DFT results

- ilmenite-type NiMnO₃: r2SCAN+U G 109 GPa, elastic modulus 277 GPa
- CsY₂ThAs₂Te₂ (0001) surface (R3̄m): r2SCAN meta-GGA work function 1.2 eV